Simulation summary

* V_O near the a-La2O3/a-HfO2 interface, at a depth of 1.2 Å in amorphous HfO2 from interface 2, with 3 Hf and 1 La nearest neighbors: HSE06 (remark: one site in one model; a metastable level; the glass itself may hold the carrier; this method missed its lab check; includes rebonding) vertical level above valence band of amorphous La2O3 (charge +1 to 0) 4.77 eV, relaxation energy after the vertical transition (charge +1 to 0) 0.91 eV, vertical level above valence band of amorphous La2O3 (charge 0 to +1) 2.67 eV, relaxation energy after the vertical transition (charge 0 to +1) 1.19 eV, mass-weighted displacement ΔQ between the charge states (+1/0) 17.3 amu^½ Å
* an O vacancy near the interface of amorphous La2O3 on amorphous SiO2, 2.2 Å into the amorphous La2O3 from interface 2, at a site bonded to 4 La: HSE06 (remark: one site in one model; the glass itself may hold the carrier; a nearby site is lower; a lower state of another sort isn't counted; this method missed its lab check; includes rebonding) vertical level above valence band of amorphous La2O3 (charge +1 to 0) 4.76 eV, relaxation energy after the vertical transition (charge +1 to 0) 0.83 eV, vertical level above valence band of amorphous La2O3 (charge 0 to +1) 3.06 eV, relaxation energy after the vertical transition (charge 0 to +1) 0.88 eV, mass-weighted displacement ΔQ between the charge states (+1/0) 11.0 amu^½ Å